Formula; Space group; Case; Functional; Calculated band gap [eV]; measured
Na2BeGeSb2; P3m1; -; r2SCAN0; 2.0; -
PuB12; Fm-3m; +1% axial strain in the [001] direction; DFT-r2SCAN; 0.0; -
CaLaAuSSe2; Cmcm; -; DFT-r2SCAN; 1.5; -
C6H4Br2O2S; Pc; (001) plane strained biaxially by -2%; DD-r2SCANH; 5.5; -
Zr3Ru3Si2Ge; P-6; -; HSE03; 0.0; -
Mg4SnSiO8; P3m1; -1% axial strain in the [1-100] direction; DFT-HSE06; 4.8; -
Zr2FeIr2CoGa2; P-4m2; -; DFT (LDA); 0.0; -
Pb2MgSe3; Immm; (001) plane strained biaxially by +1%; DFT-HSE06; 1.2; -
RuRh2Al3; P-3m1; with the lattice vectors of RuNi2Al3; DFT-HSE06; 0.0; -
HfMoWN3; Imm2; 2.5 GPa; SOGGA; 0.0; -
VZnHgGa; Pmma; -; HISS; 0.0; -
LaTaN2O; Fmmm; +1.5% biaxial strain in the (001) plane; DFT-HSE06; 1.5; unstrained LaTaN2O (perovskite): optical gap = 2.0 eV (powder, from absorption onset wavelength, diffuse reflectance)
Ba3FeSn2O9; P-3m1; -; MS2; 0.0; -
RhSn2; I4/mcm; (110) plane strained biaxially by +1%; DFT-r2SCAN; 0.0; unstrained RhSn2 (C16, I4/mcm): band gap = 0 eV (a metal, no gap)
PbAsSe; Pnna; -; DFT-HSE06; 0.0; -
Nb2Mn3Au; P63/mmc; -; DFT (LDA); 0.0; -
LiVPtCd; F-43m; -; optB88-vdW; 0.2; -
HfZr2PtSe8; Pm; -; HSE06+D3(BJ); 1.1; -
O; C2/c; -; HSE06+D3(BJ); 0.5; -
BeMg3S4; P-43m; -; HSEsol; 4.5; -
RhAg2Cu2Al5; Cm; -; HSE03; 0.0; -
C8H18N4O6; P21/c; 0.5 GPa; DFT (LDA); 3.4; -
SrPbHf2O6; P4/mmm; -; rev-vdW-DF2; 3.3; -
SrPdPO6; P312; -; DFT-HSE06; 0.0; -